Computed values

* Fe₅Al₃ (space group Im3̄m, No. 229), under biaxial strain of -1% in the (001) plane: PBEsol+SOC electronic density of states near the Fermi level (within about 0.2 eV) 0.953 states/eV per atom, largest single-site spin moment (m_max) 2.111 Bohr magnetons, maximum magnitude of the site-projected orbital moment 0.043 Bohr magnetons
* Tl2Cu3Se4 (space group Fmmm): r2SCAN (remark: doubtful: it includes the strain energy of another functional's geometry) enthalpy of formation -0.17 eV per atom
* MgCePd₂P₂ (space group P3̄m1, No. 164): PET-OMat-S (machine-learned potential) cell volume per atom 17.8 Å³/atom
* Mo₃Se₂S₂Te₂ (space group Cm, No. 8): HSE06 calculated Eg 1.16 eV
* PbSn₂Te₃ (space group Immm, No. 71): PBEsol (remark: doubtful: the gap is so narrow that the bands may be crossed or inverted) calculated smallest valence-to-conduction band gap at the same k-point 0.039 eV
* HfFeGa₂ (space group Cmcm, No. 63): SevenNet-0 (machine-learned potential) min. optical phonon freq. at Γ (imag. as negative) 23.78 1/cm
* Cs2MoBr5I (space group I4mm), -2.25% biaxial strain in the (001) plane: AM05 net magnetization 0.22 μ_B/atom
* Au₃Ag₆In₂ (space group C2/m, No. 12): HSE06 electronic density of states near the Fermi level (within about 0.4 eV) 0.238 states/eV per atom
* BaCa₅O₆ (space group C2/m, No. 12), (001) plane strained biaxially by +3%, remaining dimensions unchanged: r2SCAN (remark: doubtful: two programs disagree under PBEsol) energy difference ΔE with respect to the unstrained lattice 19.12 meV atom⁻¹
* SrMg2Hg6 (space group Immm), on the lattice of SrMg2Zn6: r2SCAN electronic density of states near the Fermi level (within about 0.2 eV) 0.358 states/eV per atom
* CaPdSi₂Ge (space group I4mm, No. 107): r2SCAN+rVV10+SOC enthalpy of formation -0.51 eV per atom
* CdSnZn₂Te₄ (space group I4̄, No. 82): PBEsol calculated smallest valence-to-conduction band gap at the same k-point 1.262 eV
* Ba2IrScO6 (space group P4/mmm), P4/mmm order with 67% unlike pairs: PBEsol electronic density of states near the Fermi level (within about 0.4 eV) 0.525 states/eV per atom, largest single-site spin moment (m_max) 0.245 Bohr magnetons
* SrBaO₄ (space group C2/m, No. 12): HSE06 cell volume per atom 15.3 Å³/atom
* HgN₄H₈Cl₂ (space group C2/m, No. 12): PET-OMat-S+D3(BJ) (machine-learned potential) shear modulus (VRH average) 8.22 GPa, Young's modulus (Voigt–Reuss–Hill average) 21.99 GPa, Poisson's ratio (Voigt–Reuss–Hill average) 0.338, longitudinal acoustic velocity (polycrystalline average) 3.080 km s⁻¹, transverse elastic wave velocity in the polycrystal 1.523 km s⁻¹, elastic-constant Debye temperature TD 232.5 K
* MgBeHg₂Te₄ (space group P3m1, No. 156): HLE17 harmonic mean of the directional hole effective masses 0.243 m_0